First-principles data

Within DFT (LDA), YAlCO [R-3m] is found to have a theoretical band gap of 0.50 eV.
Be5STe4 [R3m] was studied in r²SCAN0, where its theoretical band gap equals 3.30 eV.